PBEsol on HSE06 geometries run on SiO2/Si0.75Ge0.25(001) strained to Si, Si dangling bond (backed by two Si and one Ge, a centre of the Pb family) (charge -1; 0.7 Å into the Si0.75Ge0.25 from the interface; nearest its centre are Si at 0.0 Å, Si at 2.3 Å and Si at 2.3 Å) in a stack (remark: atoms' shifts narrowly missed their lab check; one small model of the interface; the alloy is an ordered stand-in) finished: initial-state O 1s core-electron binding energy shift (ΔCEBE) induced by the defect on one atom lying 3.5 Å from its centre, the higher in value of 2 classes at that radius = -0.32 eV, mean defect-induced chemical shift of the silicon 2p binding energy (initial state, 3 atoms at 3.7 Å from the defect centre) = -0.36 eV, mean defect-induced chemical shift of the oxygen 1s binding energy (initial state, 2 atoms at 3.9 Å from the defect centre) = -0.34 eV, defect-induced Ge 2p core-level binding-energy shift without final-state effects, for an individual atom 4.1 Å from the defect centre = -0.38 eV, defect-induced Si 2p core-level binding-energy shift without final-state effects, for an individual atom 4.1 Å from the defect centre = -0.40 eV, mean defect-induced chemical shift of the silicon 2p binding energy (initial state, 2 atoms, lower-valued of 2 environments at 4.2 Å from the defect centre) = -0.36 eV
PBEsol on HSE06+D3(BJ) geometries run on amorphous HfO2/monolayer WS2 stack, interstitial H (charge +1; 5.8 Å into the amorphous HfO2 from the interface; nearest its centre are H at 0.0 Å, O at 1.0 Å and O at 2.3 Å) in a stack (remark: atoms' shifts narrowly missed their lab check; one small model of the interface) finished: defect-induced O 1s core-level binding-energy shift without final-state effects, for an individual atom 1.0 Å from the defect centre = 1.50 eV, mean defect-induced chemical shift of the oxygen 1s binding energy (initial state, 3 atoms at 2.3 Å from the defect centre) = 0.20 eV, mean defect-induced chemical shift of the oxygen 1s binding energy (initial state, 2 atoms at 2.7 Å from the defect centre) = 0.15 eV, defect-induced chemical shift of the hafnium 4f binding energy (initial state, one atom, 3rd highest value among 3 environments at 2.7 Å from the defect centre) = 0.18 eV, initial-state ΔBE(Hf 4f) due to the defect (single atom, 2nd highest ΔBE of 3 site types 2.7 Å from defect center) = 0.27 eV, defect-induced initial-state Hf 4f binding-energy shift for one atom 2.7 Å from the defect center (highest value among 3 site types at that distance) = 0.34 eV